Calculated properties

Formula  Symmetry  Method  Energy of formation [eV per atom]
Hf1 O6 Zr2  Immm  PBE  -3.36